First-principles data

Sc3N2 (space group C2/m)
functional: HSE
N(E) within ~0.4 eV of EF: 0.278 states/eV per atom